Computed values

At the r2SCAN+SOC + Boltzmann transport with a constant mean free path level, B2 ScIr (r2SCAN structure) (remark: the same calculation in r2SCAN missed its lab check) shows an apparent carrier density 1/(e·abs(⟨RH⟩)) at 295 K of 0.961 ×10²² cm⁻³ and a Hall mobility at 295 K normalized to a 1 nm mean free path of 1.68 cm²/Vs.

According to B2GP-PLYP-D3(BJ)//ωB97X-D3(BJ), the gas-phase dissociative electron attachment e⁻ + GaCl2(NC4H8) → GaCl2 + NC4H8⁻ (ligand: pyrrolidino) (remark: not checked against measurements) has a reaction threshold energy from thermochemistry at 0 K of 2.67 eV.

At the transition-state theory on HSE06-D3(BJ)//r2SCAN+rVV10 with a ωB97M-V cluster correction level, the reaction GeCl2(g) + Cl* → GeCl3* (insertion in a surface bond) at a surface Si atom on Si(111):Cl (1.15 nm² cell) (remark: not checked against measurements) shows a decadic logarithm of the rate of passage over the barrier (s⁻¹ per empty site) starting from gas at 1 Torr and 400 °C of -10.1, a decadic logarithm of the rate of passage over the barrier (s⁻¹ per empty site) starting from gas at 1 Torr and 600 °C of -7.6, a decadic logarithm of the rate of passage over the barrier (s⁻¹ per empty site) starting from gas at 1 Torr and 800 °C of -5.9, a decadic logarithm of the rate of passage over the barrier (s⁻¹ per empty site) starting from gas at 1 Torr and 1000 °C of -4.8, a log10 of the rate constant (s⁻¹) for reaction from the adsorbed state at 400 °C of -1.7 and a log10 of the rate constant (s⁻¹) for reaction from the adsorbed state at 600 °C of 1.3.

According to HSE06-D3(BJ)//r2SCAN+rVV10, the reaction Al* + 3 F* → Al vacancy + AlF3(g) at a top Al atom (originally bonded to 5 F) on amorphous-state AlF3 (1.39 nm² cell) (remark: not checked against measurements; one site of one small amorphous model) has an E_des of the etch product of 3.93 eV.

At the transition-state theory on optB88-vdW//r2SCAN+rVV10 level, aniline adsorbed on amorphous Al2O3 with 7.2 F per nm² (1.11 nm² cell, gas at 10 Pa) (remark: not checked against measurements; includes a rearrangement of the surface; one patch of a glass that a learned potential made; the slab has a lower form) shows a log10(θ) at adsorption-desorption equilibrium for the intact molecule, 250 °C, reactions ignored of 0.0.

According to PBE0-D3(BJ)//ωB97X-D3(BJ), electron-attachment-induced dissociation of gaseous LuH into H⁻ and a neutral lutetium atom (remark: not checked against measurements; includes a large, rough spin-orbit shift; an atom's spin-orbit lowering may be too small) has a reaction threshold energy from thermochemistry at 0 K of 2.37 eV.

At the r2SCAN ΔSCF on r2SCAN+rVV10 geometries level, a surface N atom (bonded to 2 H and Si, and to Mg of the adsorbate; 0.8 Å below the adsorbate-free surface's top heavy atom; one of 2 alike) beside intact adsorbed MgCp2 on Si3N4 (amorphous, 4.3 NH2 + 4.3 NH per nm²) (coverage 0.86 per nm²) (remark: its lab check passed, but had no case like this; one small patch, and a learned potential made the glass; the surface is metastable, as it has a lower form; partly dissociated, with a bond stretched by over 18%) shows a N 1s core-electron binding energy (CEBE) from the adsorbate-free substrate's vacuum level on a scale anchored to one measured line of 402.62 eV, a N 1s binding energy shift relative to the substrate peak of 1.60 eV, an initial-state N 1s chemical shift referenced to the substrate signal of 0.96 eV and a N 1s final-state shift vs. the substrate line of 0.64 eV.

At the ωB97M-V//ωB97X-D3(BJ) level, the gas-phase dissociative ionization e⁻ + ZrHCl2 → ZrHCl⁺ + Cl + 2 e⁻ (remark: not checked against measurements) shows a reaction threshold energy from thermochemistry at 0 K of 12.36 eV.